## CrRuIrAl (F$\bar{4}$3m, cubic)
r²SCAN results
mean Cr spin magnetic moment including the spin polarization it induces: 2.08 μ_B

## Pd$_{2}$VSe$_{4}$ (C2/m, monoclinic)
r²SCAN results
mean V spin magnetic moment including the spin polarization it induces: 1.7 μ_B

## CrVO$_{3}$ (R$\bar{3}$, rhombohedral)
r2SCAN+U results
mean Cr spin magnetic moment including the spin polarization it induces: 3 μ_B
mean V spin magnetic moment including the spin polarization it induces: 2 μ_B

## CrRu$_{2}$Zn (P4/mmm, tetragonal)
r²SCAN results
mean Cr spin magnetic moment including the spin polarization it induces: 0.86 μ_B

## Tl$_{2}$MoCl$_{2}$F$_{4}$ (C2/m, monoclinic)
r2SCAN+U results
mean Mo spin magnetic moment including the spin polarization it induces: 2 μ_B

## orthorhombic terbium chromite
r²SCAN results
mean Cr spin magnetic moment including the spin polarization it induces: 2.93 μ_B

## Rb$_{2}$EuBr$_{4}$ (Pbam, orthorhombic)
r2SCAN+U results
mean Eu spin magnetic moment including the spin polarization it induces: 6.96 μ_B

## KMnPO4·H2O (Pmn21)
r2SCAN+U results
mean Mn spin magnetic moment including the spin polarization it induces: 5 μ_B

## YFe2SiB (I4mm)
r²SCAN results
mean Fe spin magnetic moment including the spin polarization it induces: 1.82 μ_B

## Zr$_{2}$Mo$_{3}$Mn (R$\bar{3}$m, rhombohedral)
r²SCAN results
mean Mn spin magnetic moment including the spin polarization it induces: 1.86 μ_B

## IrPd$_{4}$Pt$_{4}$ (I4/mmm, tetragonal)
r²SCAN results
mean Ir spin magnetic moment including the spin polarization it induces: 0.88 μ_B
mean Pd spin magnetic moment including the spin polarization it induces: 0.40 μ_B
mean Pt spin magnetic moment including the spin polarization it induces: 0.37 μ_B

## Ba$_{2}$LaWO$_{6}$ (P2$_{1}$/c, monoclinic)
r2SCAN+U results
mean W spin magnetic moment including the spin polarization it induces: 1 μ_B

## BaMg$_{2}$MnTe$_{4}$ (Cmcm, orthorhombic)
r²SCAN results
mean Mn spin magnetic moment including the spin polarization it induces: 4.9 μ_B

## K$_{2}$MgRh$_{2}$O$_{6}$ (R$\bar{3}$, rhombohedral)
r²SCAN results
mean Rh spin magnetic moment including the spin polarization it induces: 1 μ_B

## MgNiSi$_{2}$O$_{6}$ (C2/c, monoclinic)
r2SCAN+U results
mean Ni spin magnetic moment including the spin polarization it induces: 2 μ_B

## CsMnScSe$_{3}$ (Cmcm, orthorhombic)
r²SCAN results
mean Mn spin magnetic moment including the spin polarization it induces: 4.86 μ_B

## rutile-type manganese(II) fluoride
r2SCAN+U results
mean Mn spin magnetic moment including the spin polarization it induces: 5 μ_B

## Ti$_{2}$ZnIn (P4/mmm, tetragonal)
r²SCAN results
mean Ti spin magnetic moment including the spin polarization it induces: 1.18 μ_B

## EuPb$_{3}$ (Pm$\bar{3}$m, cubic)
r2SCAN+U results
mean Eu spin magnetic moment including the spin polarization it induces: 7.09 μ_B

## NiF$_{4}$ (nickel tetrafluoride) (C2/m, monoclinic)
r2SCAN+U+rVV10 results
mean Ni spin magnetic moment including the spin polarization it induces: 2 μ_B

## Ca$_{2}$NiTe$_{4}$O$_{10}$Cl$_{2}$ (P$\bar{1}$, triclinic)
r2SCAN+U results
mean Ni spin magnetic moment including the spin polarization it induces: 2 μ_B

## CaLaFeMoO$_{6}$ (Pc, monoclinic)
r²SCAN results
mean Fe spin magnetic moment including the spin polarization it induces: 4.49 μ_B
mean Mo spin magnetic moment including the spin polarization it induces: 1.5 μ_B

## Rh$_{2}$VAl (I4/mmm, tetragonal)
r²SCAN results
mean V spin magnetic moment including the spin polarization it induces: 1.06 μ_B

## Na$_{2}$Fe(CO$_{3}$)(PO$_{4}$) (P2$_{1}$/m, monoclinic)
r2SCAN+U results
mean Fe spin magnetic moment including the spin polarization it induces: 5 μ_B